DFT results

1. RuPtAl2 [P4/mmm]: WC electronic density of states near the Fermi level (within about 0.4 eV) 0.204 states/eV per atom
2. ordered Sc0.5Ga0.5N [P3m1], uniaxial strain ε = -3% along [1-100]: r2SCAN meta-GGA theoretical bandgap 2.6 eV